{"formula": "MnAl3", "case": "(100) film, about 9 Å thick", "xc": "HISS", "density of states within about 0.2 eV of the Fermi level [states/eV per atom]": 0.281, "spin polarisation near the Fermi level [%]": 21.63, "largest spin moment on one atom [μB]": 3.959}
{"formula": "BeZn2Te3", "case": "(100) film, about 8 Å thick ({110} on the underlying cubic axes), with S for the outermost Te", "xc": "hybrid DFT (HSE06)", "electron affinity [eV]": 3.5}
{"formula": "Ga3Al2N2P3", "sg": "Cm", "case": "neutral v_Ga (site 2 of 3), 30-atom cell", "xc": "mTASK", "remark": "doubtful: the moment doesn't fit the electron count, so bands are partly filled on this k-mesh", "net spin moment of the cell [μB]": 1.593, "largest spin moment on one atom [μB]": 0.405}
{"formula": "Cu2HgSiS2Se2", "sg": "Fmm2", "case": "(110) surface, 11.1 Å film", "xc": "PET-OMAD-S (machine-learned potential)", "surface energy [J/m²]": 0.5}
{"formula": "CoCu7Al2", "sg": "Pm", "xc": "EAM (force field)", "bulk modulus [GPa]": 90}
{"formula": "ordered In0.6Ga0.4P", "sg": "Imm2", "case": "(0 1 0)-oriented surface, 10.1 Å film", "xc": "hybrid DFT (HSE06)", "electron affinity [eV]": 3.7}
{"formula": "La4Ni3Sb8", "sg": "Fmm2", "case": "Ga_Sb (site 3 of 3), 1 in 16", "xc": "DFT-PBEsol", "density of states within about 0.4 eV of the Fermi level [states/eV per atom]": 0.551}
{"formula": "USbTe", "sg": "P4/nmm", "case": "neutral H_i, 24-atom cell, from the pure elements", "xc": "DFT-PBEsol", "formation energy [eV]": 0.3}
{"formula": "VAu", "sg": "P21/m", "xc": "hybrid DFT (HSE06)", "density of states within about 0.2 eV of the Fermi level [states/eV per atom]": 0.568, "mean Fermi velocity [10⁵ m/s]": 4.896}
{"formula": "hR24-WB3", "xc": "DFT-PBEsol", "density of states within about 0.2 eV of the Fermi level [states/eV per atom]": 0.097, "shear modulus (Hill average) [GPa]": 247.2, "Young's modulus (Hill average) [GPa]": 582.0, "elastic constant C11 [GPa]": 651.7, "elastic constant C12 [GPa]": 109.2, "elastic constant C13 [GPa]": 179.6}
{"formula": "RaCdSbF", "sg": "P4/nmm", "case": "neutral Cd-on-Sb antisite, 32-atom cell, from the pure elements", "xc": "r2SCAN+rVV10", "remark": "doubtful", "formation energy [eV]": 1.9}
{"formula": "rhombohedral LaNiO3", "case": "Hf_La, 1 in 8", "xc": "hybrid DFT (HSE06)", "remark": "doubtful: the k-mesh, or the interpolation on it, may be too coarse", "density of states within about 0.4 eV of the Fermi level [states/eV per atom]": 0.073}
{"formula": "CoPd3Ni4", "sg": "Pm", "case": "neutral v_Ni (site 4 of 4), 32-atom cell, from the pure elements", "xc": "DFT-PBEsol", "formation energy [eV]": 1.4}
{"formula": "Pb2RuBiO6", "sg": "P21/c", "case": "(001) surface, 12.5 Å film", "xc": "PBEsol+DMFT", "remark": "not the ground state", "largest lasting moment of a d shell in the paramagnet [μB]": 2.398, "largest instantaneous moment of a d shell [μB]": 2.703}
{"formula": "NiV2O6", "sg": "Amm2", "case": "Ti_V (7-fold site), 1 in 8", "xc": "MS-PBEl", "net spin moment of the cell [μB]": 7, "largest spin moment on one atom [μB]": 1.625}
{"formula": "Cu9ZnGa2", "sg": "P4/mmm", "xc": "GAM", "density of states within about 0.4 eV of the Fermi level [states/eV per atom]": 0.272}